Relaxed structures from a DFT study of CHCCCO adsorbed on Ir(100)

They can include metastable forms and reference structures, such as a clean host or a free molecule. Learned potentials proposed many of the starting structures, and made any amorphous part.

A slab (C4HIr80O), relaxed in rev-vdW-DF2 with the first 48 atoms held:
86
Lattice="10.9144 0 0 0 10.9144 0 0 0 25" pbc="T T F"
Ir 0 0 6
Ir 2.729 0 6
Ir 5.457 0 6
Ir 8.186 0 6
Ir 0 2.729 6
Ir 2.729 2.729 6
Ir 5.457 2.729 6
Ir 8.186 2.729 6
Ir 0 5.457 6
Ir 2.729 5.457 6
Ir 5.457 5.457 6
Ir 8.186 5.457 6
Ir 0 8.186 6
Ir 2.729 8.186 6
Ir 5.457 8.186 6
Ir 8.186 8.186 6
Ir 1.364 1.364 7.929
Ir 4.093 1.364 7.929
Ir 6.822 1.364 7.929
Ir 9.55 1.364 7.929
Ir 1.364 4.093 7.929
Ir 4.093 4.093 7.929
Ir 6.822 4.093 7.929
Ir 9.55 4.093 7.929
Ir 1.364 6.822 7.929
Ir 4.093 6.822 7.929
Ir 6.822 6.822 7.929
Ir 9.55 6.822 7.929
Ir 1.364 9.55 7.929
Ir 4.093 9.55 7.929
Ir 6.822 9.55 7.929
Ir 9.55 9.55 7.929
Ir 0 0 9.859
Ir 2.729 0 9.859
Ir 5.457 0 9.859
Ir 8.186 0 9.859
Ir 0 2.729 9.859
Ir 2.729 2.729 9.859
Ir 5.457 2.729 9.859
Ir 8.186 2.729 9.859
Ir 0 5.457 9.859
Ir 2.729 5.457 9.859
Ir 5.457 5.457 9.859
Ir 8.186 5.457 9.859
Ir 0 8.186 9.859
Ir 2.729 8.186 9.859
Ir 5.457 8.186 9.859
Ir 8.186 8.186 9.859
Ir 1.361 1.362 11.805
Ir 4.088 1.379 11.817
Ir 6.818 1.373 11.812
Ir 9.547 1.361 11.82
Ir 1.36 4.098 11.805
Ir 4.099 4.097 11.821
Ir 6.823 4.091 11.821
Ir 9.543 4.091 11.816
Ir 1.361 6.827 11.813
Ir 4.093 6.821 11.823
Ir 6.822 6.812 11.816
Ir 9.55 6.827 11.818
Ir 1.369 9.547 11.824
Ir 6.828 9.536 11.807
Ir 9.555 9.549 11.824
Ir 4.094 9.553 11.812
Ir 0.007 0.004 13.634
Ir 8.183 2.727 13.644
Ir 10.905 2.734 13.633
Ir 2.687 2.776 13.63
Ir 5.46 5.445 13.646
Ir -0.001 5.457 13.635
Ir 2.719 5.459 13.631
Ir 8.183 5.454 13.637
Ir 0.005 8.18 13.641
Ir 8.184 8.177 13.639
Ir 8.189 10.912 13.628
Ir 5.421 2.721 13.731
Ir 2.733 8.177 13.713
Ir 5.459 8.16 13.701
Ir 5.521 10.902 13.713
Ir 2.692 0.058 13.764
C 4.101 0.584 15.2
C 4.107 8.716 15.231
C 4.133 10.134 15.17
C 4.633 1.937 15.526
H 4.099 8.185 16.191
O 4.781 2.44 16.613

A slab (C4HIr80O), relaxed in rev-vdW-DF2 with the first 48 atoms held:
86
Lattice="10.9144 0 0 0 10.9144 0 0 0 25" pbc="T T F"
Ir 0 0 6
Ir 2.729 0 6
Ir 5.457 0 6
Ir 8.186 0 6
Ir 0 2.729 6
Ir 2.729 2.729 6
Ir 5.457 2.729 6
Ir 8.186 2.729 6
Ir 0 5.457 6
Ir 2.729 5.457 6
Ir 5.457 5.457 6
Ir 8.186 5.457 6
Ir 0 8.186 6
Ir 2.729 8.186 6
Ir 5.457 8.186 6
Ir 8.186 8.186 6
Ir 1.364 1.364 7.929
Ir 4.093 1.364 7.929
Ir 6.822 1.364 7.929
Ir 9.55 1.364 7.929
Ir 1.364 4.093 7.929
Ir 4.093 4.093 7.929
Ir 6.822 4.093 7.929
Ir 9.55 4.093 7.929
Ir 1.364 6.822 7.929
Ir 4.093 6.822 7.929
Ir 6.822 6.822 7.929
Ir 9.55 6.822 7.929
Ir 1.364 9.55 7.929
Ir 4.093 9.55 7.929
Ir 6.822 9.55 7.929
Ir 9.55 9.55 7.929
Ir 0 0 9.859
Ir 2.729 0 9.859
Ir 5.457 0 9.859
Ir 8.186 0 9.859
Ir 0 2.729 9.859
Ir 2.729 2.729 9.859
Ir 5.457 2.729 9.859
Ir 8.186 2.729 9.859
Ir 0 5.457 9.859
Ir 2.729 5.457 9.859
Ir 5.457 5.457 9.859
Ir 8.186 5.457 9.859
Ir 0 8.186 9.859
Ir 2.729 8.186 9.859
Ir 5.457 8.186 9.859
Ir 8.186 8.186 9.859
Ir 1.363 1.365 11.803
Ir 4.097 1.38 11.816
Ir 6.816 1.381 11.825
Ir 9.551 1.364 11.817
Ir 1.368 4.089 11.816
Ir 4.087 4.096 11.831
Ir 6.811 4.081 11.821
Ir 9.558 4.092 11.811
Ir 1.362 6.816 11.812
Ir 4.09 6.82 11.822
Ir 6.827 6.821 11.809
Ir 9.552 6.827 11.815
Ir 1.355 9.531 11.799
Ir 4.088 9.549 11.806
Ir 6.819 9.549 11.815
Ir 9.547 9.549 11.821
Ir 8.185 -0.001 13.632
Ir 0.016 2.728 13.637
Ir 8.226 2.736 13.637
Ir 2.722 5.448 13.644
Ir 0.005 5.457 13.636
Ir 5.468 5.477 13.627
Ir 8.194 5.462 13.635
Ir 0.004 8.177 13.637
Ir 8.183 8.179 13.639
Ir 10.911 10.909 13.625
Ir 2.71 2.729 13.735
Ir 2.729 8.166 13.709
Ir 5.448 8.175 13.708
Ir 2.648 10.91 13.71
Ir 5.506 10.91 13.729
Ir 5.582 2.802 13.764
C 4.011 0.615 15.16
C 4.026 2.085 15.194
C 4.087 8.749 15.23
C 4.116 10.174 15.16
O 4.866 2.789 15.854
H 4.081 8.229 16.195

A slab (C4HIr80O), relaxed in rev-vdW-DF2 with the first 48 atoms held:
86
Lattice="10.9144 0 0 0 10.9144 0 0 0 25" pbc="T T F"
Ir 0 0 6
Ir 2.729 0 6
Ir 5.457 0 6
Ir 8.186 0 6
Ir 0 2.729 6
Ir 2.729 2.729 6
Ir 5.457 2.729 6
Ir 8.186 2.729 6
Ir 0 5.457 6
Ir 2.729 5.457 6
Ir 5.457 5.457 6
Ir 8.186 5.457 6
Ir 0 8.186 6
Ir 2.729 8.186 6
Ir 5.457 8.186 6
Ir 8.186 8.186 6
Ir 1.364 1.364 7.929
Ir 4.093 1.364 7.929
Ir 6.822 1.364 7.929
Ir 9.55 1.364 7.929
Ir 1.364 4.093 7.929
Ir 4.093 4.093 7.929
Ir 6.822 4.093 7.929
Ir 9.55 4.093 7.929
Ir 1.364 6.822 7.929
Ir 4.093 6.822 7.929
Ir 6.822 6.822 7.929
Ir 9.55 6.822 7.929
Ir 1.364 9.55 7.929
Ir 4.093 9.55 7.929
Ir 6.822 9.55 7.929
Ir 9.55 9.55 7.929
Ir 0 0 9.859
Ir 2.729 0 9.859
Ir 5.457 0 9.859
Ir 8.186 0 9.859
Ir 0 2.729 9.859
Ir 2.729 2.729 9.859
Ir 5.457 2.729 9.859
Ir 8.186 2.729 9.859
Ir 0 5.457 9.859
Ir 2.729 5.457 9.859
Ir 5.457 5.457 9.859
Ir 8.186 5.457 9.859
Ir 0 8.186 9.859
Ir 2.729 8.186 9.859
Ir 5.457 8.186 9.859
Ir 8.186 8.186 9.859
Ir 1.363 1.371 11.818
Ir 4.102 1.38 11.818
Ir 6.825 1.352 11.819
Ir 9.545 1.373 11.809
Ir 1.362 4.088 11.825
Ir 4.094 4.091 11.831
Ir 6.815 4.09 11.838
Ir 9.537 4.097 11.827
Ir 1.364 6.816 11.81
Ir 4.092 6.809 11.812
Ir 6.827 6.825 11.824
Ir 9.554 6.821 11.8
Ir 4.085 9.549 11.799
Ir 6.822 9.543 11.805
Ir 1.363 9.553 11.807
Ir 9.556 9.55 11.797
Ir 2.727 2.722 13.644
Ir 10.904 2.723 13.639
Ir 2.704 5.463 13.638
Ir 10.912 5.465 13.632
Ir 0.001 8.191 13.63
Ir 2.721 8.194 13.629
Ir 5.455 8.212 13.621
Ir 8.2 8.194 13.626
Ir 0.001 10.91 13.632
Ir 2.725 10.91 13.632
Ir 5.445 10.877 13.618
Ir 8.2 10.87 13.622
Ir 8.265 5.503 13.73
Ir 5.421 2.646 13.794
Ir 8.216 2.651 13.799
Ir 5.352 5.54 13.787
C 6.909 3.614 15.122
C 6.929 5.02 15.186
C 6.771 2.286 15.358
C 5.878 5.848 15.749
H 6.784 1.609 16.209
O 5.491 6.369 16.743

A slab (C4HIr80O), relaxed in rev-vdW-DF2 with the first 48 atoms held:
86
Lattice="10.9144 0 0 0 10.9144 0 0 0 25" pbc="T T F"
Ir 0 0 6
Ir 2.729 0 6
Ir 5.457 0 6
Ir 8.186 0 6
Ir 0 2.729 6
Ir 2.729 2.729 6
Ir 5.457 2.729 6
Ir 8.186 2.729 6
Ir 0 5.457 6
Ir 2.729 5.457 6
Ir 5.457 5.457 6
Ir 8.186 5.457 6
Ir 0 8.186 6
Ir 2.729 8.186 6
Ir 5.457 8.186 6
Ir 8.186 8.186 6
Ir 1.364 1.364 7.929
Ir 4.093 1.364 7.929
Ir 6.822 1.364 7.929
Ir 9.55 1.364 7.929
Ir 1.364 4.093 7.929
Ir 4.093 4.093 7.929
Ir 6.822 4.093 7.929
Ir 9.55 4.093 7.929
Ir 1.364 6.822 7.929
Ir 4.093 6.822 7.929
Ir 6.822 6.822 7.929
Ir 9.55 6.822 7.929
Ir 1.364 9.55 7.929
Ir 4.093 9.55 7.929
Ir 6.822 9.55 7.929
Ir 9.55 9.55 7.929
Ir 0 0 9.859
Ir 2.729 0 9.859
Ir 5.457 0 9.859
Ir 8.186 0 9.859
Ir 0 2.729 9.859
Ir 2.729 2.729 9.859
Ir 5.457 2.729 9.859
Ir 8.186 2.729 9.859
Ir 0 5.457 9.859
Ir 2.729 5.457 9.859
Ir 5.457 5.457 9.859
Ir 8.186 5.457 9.859
Ir 0 8.186 9.859
Ir 2.729 8.186 9.859
Ir 5.457 8.186 9.859
Ir 8.186 8.186 9.859
Ir 1.358 1.368 11.81
Ir 4.098 1.355 11.805
Ir 6.834 1.365 11.811
Ir 9.566 1.373 11.828
Ir 1.365 4.11 11.831
Ir 4.101 4.093 11.839
Ir 6.828 4.086 11.823
Ir 9.56 4.088 11.828
Ir 1.361 6.829 11.796
Ir 4.092 6.822 11.821
Ir 6.803 6.808 11.831
Ir 9.538 6.819 11.805
Ir 4.097 9.545 11.806
Ir 6.821 9.544 11.811
Ir 1.358 9.55 11.801
Ir 9.546 9.557 11.806
Ir 5.487 2.686 13.631
Ir 8.21 2.722 13.645
Ir 8.171 5.457 13.64
Ir 10.866 5.508 13.629
Ir 2.716 8.213 13.62
Ir 5.456 8.197 13.641
Ir 8.185 8.189 13.631
Ir 10.902 8.199 13.631
Ir -0.001 10.905 13.637
Ir 2.73 10.884 13.622
Ir 5.468 10.903 13.633
Ir 8.19 10.912 13.633
Ir 2.783 2.583 13.717
Ir 0.037 2.77 13.772
Ir 5.467 5.441 13.772
Ir 2.63 5.585 13.78
C 2.445 4.05 15.177
C 1.415 3.079 15.304
C 3.486 4.929 15.431
C 4.879 5.199 15.746
H 1.316 2.492 16.225
O 5.506 5.304 16.765
